formula & symmetry & theory & result & expt. \\
\hline
F7 Ga2 Tl1 & I4/mmm & DFT-r2SCAN & theoretical density 6.43 g/cm3; energy of cohesion 3.92 eV per atom & - \\
half-Heusler TaCoSn & F-43m & DFT-r2SCAN & theoretical density 11.48 g/cm3; formation energy with respect to competing phases -110 meV/atom; energy of cohesion 5.56 eV per atom & - \\
HgCr2S4 & Fd-3m & DFT-r2SCAN & theoretical density 5.27 g/cm3; formation energy with respect to competing phases -39 meV/atom; energy of cohesion 3.60 eV per atom & density 5.32 g/cm³ (spinel) \\
Cu2 Rb2 S4 Ti1 & P4$_{2}$/mcm & DFT-r2SCAN & theoretical density 3.79 g/cm3; formation energy with respect to competing phases -79 meV/atom; energy of cohesion 4.11 eV per atom & - \\
Li7 Pb5 Pd6 & P-62m & DFT-r2SCAN & theoretical density 8.76 g/cm3; energy of cohesion 3.16 eV per atom; N(E$_{F}$) 0.32 per eV per atom & - \\
Co1 Cs2 F6 & Fm-3m & r2SCAN+U & theoretical density 4.13 g/cm3; formation energy with respect to competing phases -69 meV/atom & - \\
PrScO3 & Cmcm & DFT-r2SCAN & theoretical density 6.01 g/cm3; formation energy with respect to competing phases 91 meV/atom & PrScO3 (perovskite, Pnma): density 5.965 g/cm³ (from unit-cell volume) \\
layered antiperovskite Li7O2Br3 & I4/mmm & DFT-r2SCAN & theoretical density 3.18 g/cm3; formation energy with respect to competing phases 23 meV/atom; energy of cohesion 3.57 eV per atom & - \\
Ag1 Cr1 K4 P2 & Pmma & r2SCAN+rVV10 & theoretical density 2.84 g/cm3; formation energy with respect to competing phases 58 meV/atom; energy of cohesion 2.55 eV per atom & - \\
Br1 O1 Rb3 & Pm-3m & r2SCAN+rVV10 & theoretical density 3.66 g/cm3; formation energy with respect to competing phases 20 meV/atom; energy of cohesion 2.82 eV per atom & - \\
Pr1 Te2 Tl1 & R-3m & DFT-r2SCAN & theoretical density 6.68 g/cm3; formation energy with respect to competing phases -45 meV/atom & density 6.76 g/cm³ (α-NaFeO2 type, X-ray density) \\
Co2 O4 Tc1 & Imma & r2SCAN+U & theoretical density 5.94 g/cm3; formation energy with respect to competing phases -22 meV/atom & - \\